Formula, Case, Functional, Remark, Result
Zr3In on ZnO(10-10), -, r2SCAN with HSE06 band edges, this method failed its lab check, n-type barrier height -0.30 eV; p-type barrier height 2.80 eV
Td-WTe2(001) on a fcc Al(111) substrate, -, r2SCAN+rVV10, -, interfacial work of separation 0.44 J/m2; shortest distance across the interface 3.10 Å; V_CPD 0.59 eV
NiAl(110) on NbSi2(0001) (C40 structure), -, r2SCAN+rVV10, -, interfacial work of separation 3.62 J/m2; W_ad (capped at 2γ_metal) 3.62 J/m2; Young contact angle θ_Y 36 °; interfacial separation 2.09 Å
a-Ba0.7Hf0.3O0.79N0.34 in contact with 4H-SiC, -, dielectric-dependent PBE0, a learned potential made the glass, theoretical insulator band gap 3.173 eV
film of TiO2(100) (P42/mnm) on tetragonal MgAs4(101), -, r2SCAN+rVV10 with HSE06 band edges, -, VBO (TiO2 relative to MgAs4) -2.27 eV; CBO (TiO2 relative to MgAs4) -0.30 eV
PbHf0.5Sn0.5O3–SrTiO3 heterointerface on KNbO3(001), -, a dielectric-dependent hybrid + spin-orbit coupling, -, VBO (PbHf0.5Sn0.5O3 relative to SrTiO3) 0.297 eV; theoretical band gap E_g of PbHf0.5Sn0.5O3 3.179 eV; theoretical band gap E_g of SrTiO3 3.355 eV
N_As at the In0.5Al0.5As/In0.5Ga0.5As(001) interface, 0.72 × 10¹⁴ atoms per square centimeter, DFT-r2SCAN, -, segregation energy from bulk In0.5Ga0.5As -0.67 eV; segregation energy from bulk In0.5Al0.5As -0.01 eV; change in band lineup (In0.5Al0.5As minus In0.5Ga0.5As) 0.01 eV
Dy contact to β-Ga2O3(-201), -, DFT-r2SCAN, -, γ_int -7.17 J/m2